| Crystal | Space group | Method | ΔHf [eV atom⁻¹] |
|---|---|---|---|
| triclinic Al1 Sb2 Zr2 | No. 1 | r2SCAN+rVV10 | -0.67 |